First-principles data

Task: estimate the HSE06 result for MgSiAsP [#5] (C2 ordering).
Answer: calculated VBM–CBM gap 1.83 eV

Q: What does r²SCAN give for indium aluminum nitride (In4AlN5) [#8] (-1.5% (001) biaxial strain)?
A: The calculated VBM–CBM gap is 0.47 eV.

Q: What does PBE0 give for lead tin iodide (Pb2SnI6) [#166]?
A: The calculated VBM–CBM gap is 3.30 eV.

Q: What does r²SCANh give for rock salt CdS?
A: The calculated VBM–CBM gap is 1.31 eV.
When CdS (phase not stated) is measured, the band gap is 2.3 eV (Pt-loaded photocatalyst).

Task: estimate the PBEsol result for iron gallium germanide (Fe5GaGe2) [#139].
Answer: calculated VBM–CBM gap 0.00 eV

Q: What does HSE06 give for MnFe8Ni3 [Pmmm] (at 10 GPa)?
A: The calculated VBM–CBM gap is 0.00 eV.

Task: estimate the PBEsol result for indium titanium nickel selenide (InTi4NiSe8) [#216] (with the lattice vectors of InCr4NiSe8).
Answer: calculated VBM–CBM gap 0.00 eV

Q: What does HSE06 give for intermetallic NbWCu2Al4 [#5]?
A: The calculated VBM–CBM gap is 0.00 eV.

Q: What does HSE06+D3(BJ) give for C6H11NO5 [#1] (+1% axial strain in the [010] direction)?
A: The calculated VBM–CBM gap is 6.63 eV.

Q: What does HISS give for intermetallic Ru6Al4CuNi [#156]?
A: The calculated VBM–CBM gap is 0.00 eV.

Task: estimate the HSE06 result for MgMn2Zn3S2Se4 [#8] (with the lattice vectors of MgZn3Cd2S2Se4).
Answer: calculated VBM–CBM gap 2.06 eV

Q: What does PBEsol give for Ag8In3Sn [R3m] (on the lattice of Cu8In3Sn)?
A: The calculated VBM–CBM gap is 0.00 eV.

Task: estimate the HSE06+D3(BJ) result for C6H8Al2O4 [#2] (-1% axial strain in the [001] direction).
Answer: calculated VBM–CBM gap 3.75 eV

Task: estimate the rMS-RPBEl result for SrNiS2O [Cmcm].
Answer: calculated VBM–CBM gap 0.00 eV

Task: estimate the HSE06 result for Zn4Sn3SiP8 [#5].
Answer: calculated VBM–CBM gap 1.98 eV

Task: estimate the B3PW91 result for MgSiSe3 [#15].
Answer: calculated VBM–CBM gap 2.65 eV

Q: What does r²SCAN+D3(BJ) give for Au4TeSe5 [#87]?
A: The calculated VBM–CBM gap is 0.00 eV.

Task: estimate the M06 result for Na3PSe4 [Pmn21].
Answer: calculated VBM–CBM gap 3.59 eV

Q: What does r²SCAN give for yttrium titanium nitride (Y5Ti3N8) [#166]?
A: The calculated VBM–CBM gap is 0.00 eV.

Q: What does LDA give for Ga7P2As3Sb2 [R3m]?
A: The calculated VBM–CBM gap is 0.00 eV.

Q: What does PBEsol give for CdTaNO2 [P4mm]?
A: The calculated VBM–CBM gap is 0.48 eV.

Task: estimate the r²SCAN result for hafnium niobium oxide (Hf3Nb2O10) [#166].
Answer: calculated VBM–CBM gap 0.00 eV

Q: What does PBEsol give for magnesium lanthanum tantalum oxide (MgLa2TaO6) [#148]?
A: The calculated VBM–CBM gap is 0.00 eV.

Task: estimate the LDA result for rubidium potassium phosphide (RbKP6) [#97].
Answer: calculated VBM–CBM gap 0.88 eV

Q: What does HSE06 give for K2AgAuCl5F [#42]?
A: The calculated VBM–CBM gap is 1.74 eV.

Task: estimate the LDA result for intermetallic Nb6MoRu [#47].
Answer: calculated VBM–CBM gap 0.00 eV

Task: estimate the AM05 result for Zn2Si2As3P [#5].
Answer: calculated VBM–CBM gap 1.12 eV

Task: estimate the r²SCAN50 result for HgGaSbS [#160].
Answer: calculated VBM–CBM gap 2.42 eV

Task: estimate the optPBE-vdW result for intermetallic FeCu2Au [#166] (with the lattice vectors of FePd2Au).
Answer: calculated VBM–CBM gap 0.00 eV

Q: What does PBE0 give for lithium silver indium selenide (LiAgIn2Se4) [#82]?
A: The calculated VBM–CBM gap is 2.43 eV.

Task: estimate the LC-ωPBE result for hemusite (Cu6SnMoS8) (at p = 6 GPa).
Answer: calculated VBM–CBM gap 6.35 eV

Task: estimate the HSE12s result for V [#223].
Answer: calculated VBM–CBM gap 0.00 eV
As measured, V (Im-3m) has a band gap of 0 eV (a metal, no gap).